compound  system  theory  remark  result
amorphous HfO2 with 6.7 OH per nm²  reaction [C6H4FN]H* + Hf(NMe2)4 → [C6H4FN]Hf(NMe2)3* + HNMe2 (Hf(NMe2)4 = tetrakis(dimethylamido)hafnium) at a full inhibitor layer of FC6H4NH2 (bound by FC6H4NH2 + OH* → C6H5NF* + H2O; 3.3 per nm²), less one molecule per cell,, 1.19 nm² cell  r2SCAN+rVV10  one patch of a glass that a learned potential made  Bader charge of the reacting H atom at the transition state 0.45 e; Bader charge of the reacting Hf atom at the transition state 2.44 e
hydroxylated monoclinic ZrO2(-111), with 4.5 bridging OH per nm²  reaction O-H* + MoO2(acac)2 → O-MoO(OH)(acac)2* (MoO2(acac)2 = bis(acetylacetonato)dioxomolybdenum), 1.33 nm² cell  r2SCAN+rVV10  crowded by its periodic images  Bader charge of the reacting H atom at the transition state 0.60 e; Bader charge of the reacting Mo atom at the transition state 2.81 e
OH-terminated amorphous Al2O3 (7.2 OH nm⁻²)  reaction C4H10O3P* + H2O → BuPO3H2 + OH* at a full inhibitor layer of butylphosphonic acid (bound by BuPO3H2 + OH* → PC4H10O3* + H2O; 5.4 per nm²), simulation cell cross-section 1.11 nm²  r2SCAN+rVV10  one patch of a glass that a learned potential made; the reference surface relaxed to a lower form; the slab has a lower form  Bader charge of the reacting H atom at the transition state 0.65 e
OH-terminated amorphous InGaZnO4 (6.9 OH nm⁻²)  reaction O-H* + RuCp2 → O-Ru(C5H5)* + CpH (RuCp2 = bis(cyclopentadienyl)ruthenium), simulation cell cross-section 1.16 nm²  r2SCAN+rVV10  one patch of a glass that a learned potential made; the slab has a lower form  Bader charge of the reacting H atom at the transition state 0.22 e; Bader charge of the reacting Ru atom at the transition state 0.79 e
OH-terminated amorphous TiO2 (4.1 OH nm⁻²)  reaction O-H* + TiCl4 → O-TiCl3* + HCl at a full inhibitor layer of (dimethylamino)trimethylsilane (bound by SiMe3(NMe2) + H* → SiC3H9* + C2H7N; 3.4 per nm²), less one molecule per cell,, simulation cell cross-section 1.46 nm²  r2SCAN+rVV10  one patch of a glass that a learned potential made  Bader charge of the reacting H atom at the transition state 0.52 e; Bader charge of the reacting Ti atom at the transition state 2.15 e; Bader charge of the reacting Cl atom at the transition state -0.57 e
OH-terminated amorphous SiO2 (4.1 OH nm⁻²)  reaction O-H* + RuO4 → O-RuO3(OH)* at a full inhibitor layer of (dimethylamino)dimethyl(octyl)silane (bound by SiMe2(nOct)(NMe2) + H* → SiC10H23* + C2H7N; 2.8 per nm²), simulation cell cross-section 1.45 nm²  r2SCAN+rVV10  an unconfirmed saddle; one patch of a glass that a learned potential made; the slab has a lower form  Bader charge of the reacting H atom at the transition state 0.65 e; Bader charge of the reacting Ru atom at the transition state 2.43 e
disordered RuO2 layer on Ru(0001), with 3.8 OH per nm² (a model of ruthenium's native oxide)  reaction O-H* + Ru(tmm)(CO)3 → O-Ru(CO)3(tmm·H)* (Ru(tmm)(CO)3 = tricarbonyl(trimethylenemethane)ruthenium) at a full inhibitor layer of acetylacetone (enol) (bound by Hacac + OH* → C5H7O2* + H2O; 2.5 per nm²), 1.57 nm² cell  r2SCAN+rVV10  one patch of a glass that a learned potential made  Bader charge of the reacting H atom at the transition state 0.40 e; Bader charge of the reacting Ru atom at the transition state 1.03 e; Bader charge of the reacting C atom at the transition state -0.32 e
clean TiN(100) surface  reaction [C8H17O3P]H* + MoO2Cl2 → [C8H17O3P]MoOCl2(OH)* at a full inhibitor layer of octylphosphonic acid (bound by OctPO3H2 → PC8H18O3* + ½ H2; 5.0 per nm²), less one molecule per cell,, simulation cell cross-section 1.78 nm²  r2SCAN+rVV10  its electronic state is in doubt  Bader charge of the reacting H atom at the transition state 0.64 e; Bader charge of the reacting Mo atom at the transition state 2.28 e
hydroxylated rutile SnO2 (110) slab with 4.7 terminal OH/nm² and 4.7 bridging OH/nm²  reaction O-H* + MoO2Cl2 → O-MoOCl2(OH)*, simulation cell cross-section 1.29 nm²  r2SCAN+rVV10  other bonds change too; sensitive to the slab's thickness  Bader charge of the reacting H atom at the transition state 0.67 e; Bader charge of the reacting Mo atom at the transition state 2.61 e
clean ruthenium (0001) surface  reaction C2F3O2* + H2O → CF3COOH + OH* at a full inhibitor layer of CF3COOH (bound by CF3COOH → C2O2F3* + ½ H2; 6.3 per nm²), simulation cell cross-section 1.57 nm²  r2SCAN+rVV10  -  Bader charge of the reacting H atom at the transition state 0.68 e
bare W(110)  reaction [C6H5N]H* + Zr(NMe2)4 → [C6H5N]Zr(NMe2)3* + HNMe2 (Zr(NMe2)4 = tetrakis(dimethylamido)zirconium) at a full inhibitor layer of aniline (bound by aniline → C6H6N* + ½ H2; 2.7 per nm²), 1.48 nm² cell  r2SCAN+rVV10  -  Bader charge of the reacting H atom at the transition state 0.45 e; Bader charge of the reacting Zr atom at the transition state 2.40 e
bare Mo(110)  reaction [C6H5N]H* + Ta(NtBu)(NMe2)3 → [C6H5N]Ta(NtBu)(NMe2)2* + HNMe2 (Ta(NtBu)(NMe2)3 = (tert-butylimido)tris(dimethylamido)tantalum) at a full inhibitor layer of aniline (bound by aniline → C6H6N* + ½ H2; 2.6 per nm²), 1.54 nm² cell  r2SCAN+rVV10  -  Bader charge of the reacting H atom at the transition state 0.46 e; Bader charge of the reacting Ta atom at the transition state 2.51 e